Calculated properties

compound; space group; system; method; remark; result
cesium hexachloroantimonate; R-3, No. 148; +2.4% (0001) biaxial strain, out-of-plane dimension fixed; PBEsol; -; "energy relative to the unstrained cell 1.370 meV/atom; mean in-plane stress, positive in tension 0.274 GPa"
Se2 Te1; C2/m, No. 12; +2% [001] uniaxial strain; optB86b-vdW; doubtful: it relaxed to a cell whose proportions differ from the given one's by over 8%; "energy relative to the unstrained cell 1.801 meV/atom; uniaxial stress, positive in tension 1.099 GPa"
ordered Sn0.5Ge0.25Si0.25; Fmm2, No. 42; (100) plane strained biaxially by -1.5%; GFN1-xTB (tight binding); doubtful: it relaxed to a cell whose proportions differ from the given one's by over 8%; "energy relative to the unstrained cell 1.490 meV/atom; mean in-plane stress, positive in tension -0.442 GPa"
Sb3 Se2; R-3m, No. 166; (0001) plane strained biaxially by -2.4%; HSE06; doubtful; energy relative to the unstrained cell 6.698 meV/atom
NiSi2P3; Imm2; +3% uniaxial strain along [100], other dimensions held; LDA; doubtful; energy relative to the unstrained cell 8.930 meV/atom
zirconium trisulfide; P2_1/m, No. 11; (001) plane strained biaxially by -1.2%; r2SCAN+D3(BJ); -; "energy relative to the unstrained cell 3.039 meV/atom; mean in-plane stress, positive in tension -1.901 GPa"
Li2TeIBr5; Cm; -2% uniaxial strain along [100]; rVV10; -; "energy relative to the unstrained cell 1.242 meV/atom; uniaxial stress, positive in tension -0.690 GPa"
Cd5 S3 Se1 Te2 Zn1; Cm, No. 8; -3% (010) biaxial strain, out-of-plane dimension fixed; Stillinger-Weber (force field); -; "energy relative to the unstrained cell 22.14 meV/atom; mean in-plane stress, positive in tension -4.595 GPa"
chalcopyrite copper gallium telluride; I-42d, No. 122; -1.5% [110] uniaxial strain; PBEsol+D3(BJ); -; "energy relative to the unstrained cell 1.423 meV/atom; uniaxial stress, positive in tension -1.163 GPa"
B1 Ga1 P2; P-4m2, No. 115; (110) plane strained biaxially by +1.2%; WC; -; "energy relative to the unstrained cell 2.971 meV/atom; mean in-plane stress, positive in tension 2.527 GPa"
Ga3 In1 Se1 Te3; P3m1, No. 156; (0001) plane strained biaxially by -1.5%; rVV10; -; "energy relative to the unstrained cell 3.389 meV/atom; mean in-plane stress, positive in tension -1.198 GPa"
Br5 In2 K3; I4/mmm, No. 139; shear strain of +1.12% between the [110] and [001] directions; PBEsol; -; "energy relative to the unstrained cell 0.050 meV/atom; shear stress 0.041 GPa"
Ga4 In1 P3 Sb2; R3m, No. 160; (0001) plane strained biaxially by +1.5%; r2SCAN+D3(BJ)-ATM; -; "energy relative to the unstrained cell 4.997 meV/atom; mean in-plane stress, positive in tension 2.131 GPa"
anticotunnite lithium oxide; -; (001) plane strained biaxially by +2.4%; r2SCAN+D3(BJ)-ATM; -; "energy relative to the unstrained cell 5.075 meV/atom; mean in-plane stress, positive in tension 4.359 GPa"
In3GaAsPSb2; Cm; -1.5% biaxial strain in the (001) plane, other dimensions held; LDA; -; "energy relative to the unstrained cell 5.386 meV/atom; mean in-plane stress, positive in tension -2.106 GPa"
Cd2 Cs1 P2 Rb1; P4mm, No. 99; (001) plane strained biaxially by -1.6%; PET-MAD-S 1.6+D3(BJ) (machine-learned potential); -; "energy relative to the unstrained cell 2.760 meV/atom; mean in-plane stress, positive in tension -1.029 GPa"
WAl5; R32; +3.6% uniaxial strain along [1-100]; EAM (force field); doubtful: it relaxed to a cell whose proportions differ from the given one's by over 8%; "energy relative to the unstrained cell 3.886 meV/atom; uniaxial stress, positive in tension 1.615 GPa"
Cd1 Hg1 S4 Zn2; R3m, No. 160; -4.5% [11-20] uniaxial strain; r2SCAN; -; "energy relative to the unstrained cell 9.401 meV/atom; uniaxial stress, positive in tension -3.016 GPa"
zinc oxide; F-43m, No. 216; ε = +2.4% along [001], all other strain components zero; rSCAN; -; "energy relative to the unstrained cell 3.792 meV/atom; uniaxial stress, positive in tension 3.987 GPa"
scheelite-type calcium molybdate; -; (001) plane strained biaxially by -1%; MACE-MPA-0 (machine-learned potential); -; "energy relative to the unstrained cell 1.275 meV/atom; mean in-plane stress, positive in tension -1.509 GPa"
indium nitride; F-43m, No. 216; (001) plane strained biaxially by -1.6%; vdW-DF2; -; "energy relative to the unstrained cell 3.706 meV/atom; mean in-plane stress, positive in tension -2.098 GPa"
orthorhombic SiS2; Ibam; +1.5% uniaxial strain along [100]; rVV10; doubtful: it relaxed to a cell whose proportions differ from the given one's by over 8%; "energy relative to the unstrained cell 0.104 meV/atom; uniaxial stress, positive in tension 0.092 GPa"
Fe3Al; Fm-3m; -1% biaxial strain in the (001) plane; MEAM (force field); -; "energy relative to the unstrained cell 1.579 meV/atom; mean in-plane stress, positive in tension -2.052 GPa"
ordered Mg0.5Cd0.5S; R3m, No. 160; -0.5% [0001] uniaxial strain; PBEsol; -; "energy relative to the unstrained cell 0.154 meV/atom; uniaxial stress, positive in tension -0.341 GPa"